Computed values

At the HSE06 ΔSCF on r²SCAN+rVV10 geometries level, a C atom (bonded to 3 H and C) of intact adsorbed BuSH on fluorinated monoclinic HfO$_2$($\bar{1}$11) with a surface F density of 18.3 × 10¹⁴ cm⁻² (coverage 0.76 per nm²) (remark: its lab check passed, but had no case like this; the surface is metastable, as it has a lower form; a bond of the surface opens) shows a BE(C 1s) relative to E$_{vac}$ of the surface prior to adsorption (single-line experimental calibration) of 290.35 eV. According to HSE06 ΔSCF on r²SCAN+rVV10 geometries, a C atom (bonded to 3 H and N; one of 8 alike) of intact adsorbed Sn(NMe2)4 on α-cristobalite SiO2(101) with 4.9 F per nm² (coverage 0.61 per nm²) (remark: its lab check passed, but had no case like this) has a BE(C 1s) relative to E$_{vac}$ of the surface prior to adsorption (single-line experimental calibration) of 291.81 eV.